1. α-Al<sub>2</sub>O<sub>3</sub> (R-3c), carbon-for-oxygen substitution adjacent to a hydrogen interstitial, charge +3, C1 symmetry, local vibrational mode: the highest of 4, mainly a stretch of C-H: r2SCAN H→D isotope shift of the defect's harmonic vibrational frequency -889.6 cm-1, harmonic H/D frequency ratio with the defect's H replaced by D 1.367, Δω<sub>harm</sub> (¹²C→¹³C at defect C) -8.5 cm-1